Calculated properties

yttrium ruthenium phosphide YRu4P2 (space group No. 136), (001) face, 9.4 Å film | PBEsol | E_surf: 2.5 J/m^2
intermetallic Ru3CuAl8 (010) (space group No. 71), 8.3 Å film | r2SCAN | E_surf: 1.7 J/m^2
Ti6CSb2 (111) (space group No. 225), 9.6 Å film | r2SCAN | E_surf: 1.4 J/m^2
Al2AsBi (110) (space group No. 122), 4.3 Å film | PBEsol | E_surf: 0.5 J/m^2
Mg2ScPd2 (space group P-3m1), (0001) surface, 11.0 Å film | r2SCAN | E_surf: 0.8 J/m^2
scandium bismuth selenide Sc5Bi4Se (space group No. 139), (100) face, 8.3 Å film | r2SCAN+SOC (remark: doubtful: it includes the strain energy of another functional's geometry) | E_surf: 0.9 J/m^2
intermetallic MgYPdAg (110) (space group No. 216), 7.2 Å film | PBEsol | E_surf: 1.1 J/m^2
yttrium carbide Y3C (space group No. 166), (11-20) face, 3.5 Å film | optB88-vdW (remark: doubtful: it includes the strain energy of another functional's geometry) | E_surf: 1.1 J/m^2
intermetallic Mn2CoNi (100) (space group No. 119), 5.2 Å film | r2SCAN (remark: doubtful) | E_surf: 1.8 J/m^2
lutetium tungsten oxide LuWO4 (space group No. 13), (010) face, 5.5 Å film | PBEsol | E_surf: 0.8 J/m^2
intermetallic Y3PtPd2In3 (10-10) (space group No. 189), 19.7 Å film | MACE-MPA-0 (machine-learned potential) | E_surf: 1.1 J/m^2
α-magnesium sesquicarbide (001), 9.3 Å film | MS-PBEl | E_surf: 1.0 J/m^2